Crystal  Space group  System  observed  Method  EA [eV]
In2GaP3  I-4m2  (100) surface, 4.0 Å film  -  PBEsol  3.9
LiBiSeTe  Pmn21  (100) surface, 6.7 Å film  -  LDA  4.5
SO6I2  No. 15  nanosheet, 2 ML  -  HSE06@PBE  5.0
HfSnS4  -  film, in (110) orientation,, ~8 Å thick ({100} of the parent cubic lattice), outermost S replaced by Se  -  PBEsol  5.3
delta-GaSe  P63mc  sheet, 1 layer  GaSe (phase not stated): electron affinity 3.35 eV  LDA  3.8
RbSrCO3F  -  film, in (11-20) orientation,, ≈8 Å thick, O → Se substitution at the outermost O sites  -  PBEsol  2.3
GaAlN2  P3m1  (11-20) surface, 9.5 Å film  -  LDA  3.9
SnSi5(11-20) surface  No. 156  6.0 Å thick hydrogen-passivated film  -  HSE06  3.1
beta-SiC(110) surface  -  15.4 Å thick hydrogen-passivated film  -  HSE06+D3(BJ)  3.1
Cd5S3Se2(010) surface  No. 8  8.5 Å thin film  -  vdW-DF-cx  4.2
ZrS3  -  nanosheet  -  HSE03  4.7
ScIn2Al3N6(10-10) surface  No. 157  14.8 Å thin film  -  PBE  3.6
Cd6S3TeSe2(10-10) surface  No. 157  6.5 Å thin film  -  r2SCAN  3.9
Cs2Te  Pnma  (001) surface, 11.4 Å film  Cs2Te (Pnma): electron affinity 0.2 eV  PBEsol  1.3
Si2CGe  P3m1  (11-20) surface, 3.4 Å film  -  r2SCAN  4.2
LaSeBr(010) surface  No. 62  6.8 Å thin film  -  PBE  4.2